DFT results

hcp Cu (P63/mmc), (0001) surface, 10.3 Å film by DFT (PBEsol) → electronic density of states near the Fermi level (within about 0.2 eV) 0.351 states/eV per atom
tetragonal niobium digermanide (NbGe₂) (I4/mmm, #139), (001) facet, 12.7 Å thick film by DFT (PBE) → electronic density of states near the Fermi level (within about 0.2 eV) 0.342 states/eV per atom